Simulation summary

Crystal, Symmetry, Functional, Remark, Highest zone-center phonon frequency [cm⁻¹]
InSnCu4, F-43m, MACE-MPA-0 (machine-learned potential), without LO-TO splitting, 245